Computed values

Formula & System & Method & Remark & Piezoelectric strain constant d$_{33}$ [pm/V] & d33,f piezo coefficient of a clamped thin film (c-axis direction) [pm/V] \\
\hline
polar orthorhombic (Pca21) Hf0.5Zr0.5O2 with Te on 12.5% of the cation sites & stress-free, one quasi-random Hf14Zr14Te4O64 cell, single domain, axis 1 the long one and 3 along the polarization as counted from fluorite & LDA & not checked against measurements; functionals disagree widely & -1.4 & -2.90 \\